First-principles data

Task: estimate the r2SCAN result for FeCoAl2 in I4/mmm.
Answer: reflectivity at 450 nm 43 %, reflectivity at 550 nm 50 %, reflectivity at 633 nm 54 % and reflectivity at 650 nm 54 %

Task: estimate the r2SCAN result for monoclinic LaSi₂ in #12.
Answer: reflectivity at 450 nm 45 %, reflectivity at 550 nm 47 %, reflectivity at 633 nm 46 % and reflectivity at 650 nm 46 %

Task: estimate the r2SCAN result for tetragonal Cu₁₂Ge₃Si in #123.
Answer: reflectivity at 450 nm 43 %, reflectivity at 550 nm 75 %, reflectivity at 633 nm 88 % and reflectivity at 650 nm 88 %

Q: What does r2SCAN give for rhombohedral Zr₂CSe in #166?
A: The reflectivity at 450 nm is 33 %, the reflectivity at 550 nm is 35 %, the reflectivity at 633 nm is 42 % and the reflectivity at 650 nm is 44 %.

Q: What does r2SCAN give for V3Cr2Fe in P4/mmm?
A: The reflectivity at 450 nm is 58 %, the reflectivity at 550 nm is 53 %, the reflectivity at 633 nm is 53 % and the reflectivity at 650 nm is 53 %.

Task: estimate the r2SCAN result for monoclinic Al₇Au₄La₃ in #12.
Answer: reflectivity at 450 nm 55 %, reflectivity at 550 nm 58 %, reflectivity at 633 nm 59 % and reflectivity at 650 nm 60 %

Task: estimate the r²SCAN+rVV10 result for tetragonal ZrScSb₂ in #141.
Answer: reflectivity at 450 nm 46 %, reflectivity at 550 nm 42 %, reflectivity at 633 nm 41 % and reflectivity at 650 nm 41 %

Task: estimate the r2SCAN result for orthorhombic Cu₄LaSi₂ in #65.
Answer: reflectivity at 450 nm 49 %, reflectivity at 550 nm 49 %, reflectivity at 633 nm 51 % and reflectivity at 650 nm 51 %

Q: What does r2SCAN give for orthorhombic GaSc₂B₂ in #65?
A: The reflectivity at 450 nm is 44 %, the reflectivity at 550 nm is 42 %, the reflectivity at 633 nm is 42 % and the reflectivity at 650 nm is 42 %.

Q: What does r2SCAN give for orthorhombic PdNbP₂ in #62?
A: The reflectivity at 450 nm is 47 %, the reflectivity at 550 nm is 48 %, the reflectivity at 633 nm is 51 % and the reflectivity at 650 nm is 52 %.

Task: estimate the r2SCAN result for orthorhombic Al₂Au₃ in #62.
Answer: reflectivity at 450 nm 67 %, reflectivity at 550 nm 66 %, reflectivity at 633 nm 70 % and reflectivity at 650 nm 70 %

Q: What does r2SCAN give for rhombohedral InZr₂N in #166?
A: The reflectivity at 450 nm is 54 %, the reflectivity at 550 nm is 56 %, the reflectivity at 633 nm is 57 % and the reflectivity at 650 nm is 57 %.

Task: estimate the r2SCAN result for SrYPt4 in F-43m.
Answer: reflectivity at 450 nm 59 %, reflectivity at 550 nm 57 %, reflectivity at 633 nm 54 % and reflectivity at 650 nm 54 %

Q: What does r2SCAN give for tetragonal ZnWTi in #129?
A: The reflectivity at 450 nm is 58 %, the reflectivity at 550 nm is 56 %, the reflectivity at 633 nm is 60 % and the reflectivity at 650 nm is 61 %.

Task: estimate the r2SCAN result for monoclinic Al₂Ga₈Zn in #12.
Answer: reflectivity at 450 nm 88 %, reflectivity at 550 nm 87 %, reflectivity at 633 nm 88 % and reflectivity at 650 nm 88 %

Q: What does r2SCAN give for NiRh4Ga3 in Pmmm?
A: The reflectivity at 450 nm is 50 %, the reflectivity at 550 nm is 55 %, the reflectivity at 633 nm is 57 % and the reflectivity at 650 nm is 57 %.

Task: estimate the r2SCAN result for trigonal MoTiP₂ in #164.
Answer: reflectivity at 450 nm 48 %, reflectivity at 550 nm 53 %, reflectivity at 633 nm 57 % and reflectivity at 650 nm 58 %

Task: estimate the r2SCAN result for tetragonal SnAu₃Ba₂Ge₄ in #115.
Answer: reflectivity at 450 nm 49 %, reflectivity at 550 nm 57 %, reflectivity at 633 nm 56 % and reflectivity at 650 nm 55 %

Q: What does r²SCAN+rVV10 give for orthorhombic Ba₃Ge₂Bi₂ in #71?
A: The reflectivity at 450 nm is 39 %, the reflectivity at 550 nm is 34 %, the reflectivity at 633 nm is 35 % and the reflectivity at 650 nm is 36 %.

Q: What does r2SCAN give for Zr4Bi2Sb in I-42d?
A: The reflectivity at 450 nm is 41 %, the reflectivity at 550 nm is 44 %, the reflectivity at 633 nm is 45 % and the reflectivity at 650 nm is 46 %.

Task: estimate the r2SCAN result for Mn3Fe4 in I4/mmm.
Answer: reflectivity at 450 nm 56 %, reflectivity at 550 nm 62 %, reflectivity at 633 nm 62 % and reflectivity at 650 nm 62 %

Task: estimate the r2SCAN result for monoclinic RhMg₃Sr in #11.
Answer: reflectivity at 450 nm 60 %, reflectivity at 550 nm 61 %, reflectivity at 633 nm 67 % and reflectivity at 650 nm 68 %

Task: estimate the r2SCAN result for La4Pd2Sn5 in C2/m.
Answer: reflectivity at 450 nm 46 %, reflectivity at 550 nm 53 %, reflectivity at 633 nm 52 % and reflectivity at 650 nm 52 %

Q: What does r2SCAN give for orthorhombic CuPd₅Mg₆ in #71?
A: The reflectivity at 450 nm is 50 %, the reflectivity at 550 nm is 66 %, the reflectivity at 633 nm is 76 % and the reflectivity at 650 nm is 78 %.